Simulation summary

| compound | space group | case | theory | remark | isotropic ¹⁷⁷Hf hyperfine coupling a [MHz] | axial ¹⁷⁷Hf hyperfine coupling b (A∥ = a + 2b) [MHz] |
|---|---|---|---|---|---|---|
| monoclinic hafnia | P2₁/c | Se_O, charge -1, spin 1/2, on the O site with 3 Hf at a mean 2.08 Å, about C1 symmetry, nucleus: Hf with 7 O at 2.04 to 2.26 Å, 6.71 Å from the atom with the most spin | DD-PBE0 on HSE06 geometries | hardly checked against measurements for such a metal; the orbital term is left out, and may be large; the isotropic part lacks core polarization | 7.22 | 0.08 |